r²SCAN predicts that the ZrHf2N(021) surface (Cmmm, orthorhombic) has a γ_surf of 2.2 J/m2.